First-principles data

We ran HSE06 hybrid DFT on Ti2ON2 in P1 and found that its calculated least direct gap is 2.10 eV.
We ran HSE06 hybrid DFT on CeTi7O16 in Cm and found that its calculated least direct gap is 3.24 eV.
We ran HSE06 hybrid DFT on Ho2S3 in R-3c (remark: 4f levels left out) and found that its calculated least direct gap is 3.71 eV. Experiment gives Ho2S3 (monoclinic, P21/m) a band gap of 2.58 eV.
We ran HSE06 hybrid DFT on CuI in Cmcm and found that its calculated least direct gap is 2.94 eV and its calculated band gap with spin-orbit coupling is 2.75 eV. Experiment gives CuI (F-43m) a band gap of 3.0 eV. Experiment gives CuI (sphalerite, F-43m) a band gap of 2.95 eV (298 K, direct).
When LiSrGaN2 in P21/c is calculated with r2SCAN meta-GGA, the calculated least direct gap is 2.40 eV.
We ran HSE06 hybrid DFT on Gd3SiON3H2 in Cmc21 and found that its calculated least direct gap is 2.57 eV and its calculated band gap with spin-orbit coupling is 2.46 eV.
We ran HSE06 hybrid DFT on MgHfO3 in R3c and found that its calculated least direct gap is 6.94 eV and its calculated band gap with spin-orbit coupling is 6.90 eV.
We ran HSE06 hybrid DFT on Sr2Ca3CdO6 in Fddd and found that its calculated least direct gap is 4.54 eV and its calculated band gap with spin-orbit coupling is 4.36 eV.
When Li2GeSe3 in Cc is calculated with HSE06 hybrid DFT, the calculated least direct gap is 2.27 eV and the calculated band gap with spin-orbit coupling is 2.20 eV.
We ran HSE06 hybrid DFT on CsSi3BP4 in C2/m and found that its calculated least direct gap is 2.07 eV and its calculated band gap with spin-orbit coupling is 2.05 eV.
We ran HSE06 hybrid DFT on LuIn3O6 in R32 and found that its calculated least direct gap is 3.05 eV and its calculated band gap with spin-orbit coupling is 3.02 eV.
We ran r²SCANh on Ba4AsTe2Br in I4/mmm and found that its calculated least direct gap is 1.60 eV, its calculated band gap with spin-orbit coupling is 1.48 eV, its density is 4.78 g/cm³ and its energy above competing phases is 24 meV/atom.